r2SCAN+rVV10 predicts that a 2-atom Co cluster on Si(110), with one H on each top Si atom (lowest form found, including any reaction with the surface) (remark: this method missed its lab check; it reacts with the surface, and a lower structure may well be missing; the reference is hcp Co, though this method puts fcc lower) has an E_f/atom, referenced to the bulk metal of 1.56 eV. r2SCAN+rVV10 gives an adsorbed tantalum cluster of 4 atoms on the clean Ti-terminated TiN(111) surface (lowest form found, unreacted with the surface) (remark: this method missed its lab check; the slab's magnetism may be an artefact) an E_f/atom, referenced to the bulk metal of 1.20 eV, a binding energy per atom relative to free atoms (positive = bound) of 7.11 eV and an energy cost of dividing into two surface-bound clusters with 2 and 2 atoms of 1.47 eV. rev-vdW-DF2 gives a 5-atom Ni cluster on α-cristobalite SiO2(101) at 4.9 F nm⁻² (lowest form found, unreacted with the surface) (remark: the same calculation in r2SCAN+rVV10 missed its lab check) an E_f/atom, referenced to the bulk metal of 2.28 eV. rev-vdW-DF2 predicts that Co_3/m-HfO2(-111) (clean surface) (lowest form found, unreacted with the surface) (remark: the same calculation in r2SCAN+rVV10 missed its lab check) has an E_f/atom, referenced to the bulk metal of 2.08 eV and a binding energy per atom relative to free atoms (positive = bound) of 3.09 eV.